Calculated properties

When CaPt2AlSi(100) surface (P4/nmm) (thickness t = 4.1 Å) is calculated with HSE06 (remark: doubtful: it includes the strain energy of another functional's geometry), the surface energy is 1.16 J/m2. When a germanium substitutional on gallium (site 1 of 3) in La2Au3ZnGa4 (P-4m2) (substitution level 1/16) is calculated with SOGGA, the density of states within about 0.4 eV of the Fermi level is 0.460 states/eV per atom. When a gallium substitutional on aluminum in ScAl2Si (P4/mmm) (substitution level 1/16) is calculated with LDA (remark: doubtful: it includes the strain energy of another functional's geometry), the substitution energy is -0.10 eV. We ran SevenNet-0 (machine-learned potential) on a neutral vacant germanium site (site 1 of 3) in SnGe3Si10 (R3m) (42-atom supercell, referenced to the pure elements) (remark: doubtful) and found that its formation energy is 2.35 eV. We ran HSE06+BSE on Ca3MgS4 (Cmmm) and found that its refractive index at 589 nm with excitons is 2.422. When Cr3Rh4(001) surface (C2/m) (thickness t = 11.6 Å) is calculated with r2SCAN, the mean distance to the nearest neighbour is 2.469 Å, the distance between the film's outermost nuclei is 10.61 Å and the shortest distance between two atoms is 2.437 Å. We ran DD-RSH-CAM on a neutral vacant cesium site in Cs2KRhCl6 (Fm-3m) (simulation box of 40 atoms) (remark: doubtful: the k-mesh, or the interpolation on it, may be too coarse) and found that its calculated widest gap near the Fermi level is 2.701 eV and its calculated gap between filled and empty levels is 2.701 eV. When a carbon substitutional on nitrogen in Sr2RhPtN (P4/mmm) (substitution level 1/6) is calculated with PBEsol, the substitution energy is 2.03 eV. When Ta2NiAl3 (R-3m) is calculated with BEEF-vdW, the density of states within about 0.4 eV of the Fermi level is 0.569 states/eV per atom. When Zr4RuRh (P4/mmm) is calculated with HSE06, the density of states within about 0.2 eV of the Fermi level is 0.597 states/eV per atom. When SnO2 (P6222) is calculated with HSE06+BSE, the binding energy of the lowest direct exciton is 0.984 eV, the energy of the lowest bright exciton is 2.915 eV and the refractive index at 589 nm with excitons is 1.892. As measured, SnO2 (P42/mnm) has a refractive index of 2.09 (at 589 nm). As measured, SnO2 (rutile, P42/mnm) has an exciton binding energy of 0.033 eV (single crystal, 1.3 K, Rydberg of series n = 2 to 5, exciton absorption series). When the (10-10) surface of Nb6FeAs2 (P-62m) (18.3 Å film) is calculated with r2SCAN-L, the work function is 4.03 eV. We ran LDA on Co5Pd2 (C2/m) (remark: doubtful: it includes the strain energy of another functional's geometry) and found that its formation energy is 0.12 eV/atom. When Hf substituting for Mn in MnAl (P4/mmm) (1 in 16) is calculated with LDA, the density of states within about 0.4 eV of the Fermi level is 0.702 states/eV per atom, the spin polarisation near the Fermi level is -25.07 %, the net spin moment of the cell is 31.78 μB and the largest spin moment on one atom is 2.306 μB. When a palladium substitutional on nickel (site 1 of 2) in PtNi2Cu3Al6 (P4mm) (substitution level 1/8) is calculated with PBEsol, the density of states within about 0.4 eV of the Fermi level is 0.260 states/eV per atom. We ran optB88-vdW on a neutral copper-on-platinum antisite (6-fold site) in Ca3Pt7Cu2 (C2/m) (simulation box of 36 atoms) and found that its density of states within about 0.4 eV of the Fermi level is 0.505 states/eV per atom. When the (010) surface of In2CrTeO8 (Cmmm) (6.9 Å film) is calculated with r2SCAN, the net magnetic moment is 0.17 μB/atom. We ran r2SCAN on a sheet of TaS5 (P21/m) (2 layers) and found that its density of states within about 0.2 eV of the Fermi level is 0.257 states/eV per atom. We ran HSE06 on NaAgBi2W4O16 (Cm) and found that its volume is 13.6 Å³/atom. When Ca2AgIn8 (P4/mmm) is calculated with r2SCAN, the density of states within about 0.4 eV of the Fermi level is 0.400 states/eV per atom. We ran PBEsol on the (110) surface of Ir3ZnGa2 (P4/mmm) (6.4 Å film) and found that its work function is 5.14 eV. When Cl substituting for S (next to 2 Hg and 2 Zn) in MgHg3Zn2S6 (Cm) (1 in 18) is calculated with r2SCAN, the substitution energy is 0.40 eV. We ran SevenNet-0 (machine-learned potential) on LaInAl (Pnma) and found that its bulk modulus is 55 GPa. When RaPo3(100) surface (P4/mbm) (thickness t = 4.1 Å) is calculated with r2SCAN, the surface energy is 0.33 J/m2. We ran LDA on ordered CaPb2TeSe1.5S0.5 (Pmmm) (remark: doubtful: it includes the strain energy of another functional's geometry) and found that its energy of mixing from Ca2Pb4Te3Se3 and Ca2Pb4Se3S3 in the Pmmm structure is 3.595 meV/atom. When a germanium substitutional on thallium in Pd2TlSe3 (P-3m1) (substitution level 1/6) is calculated with BEEF-vdW, the calculated gap between filled and empty levels is 0.000 eV. We ran MACE-MPA-0 (machine-learned potential) on V5Cr4Zn (P4/mmm) (remark: without LO-TO splitting) and found that its highest zone-center phonon frequency is 313 cm-1. We ran AM05 on Ni substituting for Fe in MnFeGa (I4mm) (20% Ni) and found that its density of states within about 0.4 eV of the Fermi level is 0.917 states/eV per atom, its spin polarisation near the Fermi level is 14.87 %, its net spin moment of the cell is 3.269 μB and its largest spin moment on one atom is 1.049 μB. We ran LDA on antifluorite Mg2Ge and found that its calculated gap between filled and empty levels is 0.082 eV. When ScIn3S6 (P21/m) is calculated with PET-OMat-S (machine-learned potential), the shear modulus (Hill average) is 23.25 GPa, the Young's modulus (Hill average) is 61.41 GPa, the Poisson's ratio (Hill average) is 0.321, the longitudinal speed of sound in a polycrystal is 4.431 km/s, the transverse speed of sound in a polycrystal is 2.276 km/s and the elastic Debye temperature is 272.8 K. When FeCo2Ni2(11-20) surface (R3m) (thickness t = 4.9 Å) is calculated with r2SCAN, the surface energy is 2.40 J/m2. When a neutral vacant selenium site (site 3 of 3) in ordered Hf0.5Zr0.5S1.25Se0.75 (Pm) (simulation box of 24 atoms) is calculated with rVV10 (remark: doubtful: the moment doesn't fit the electron count, so bands are partly filled on this k-mesh), the net spin moment of the cell is 1.451 μB and the largest spin moment on one atom is 0.228 μB.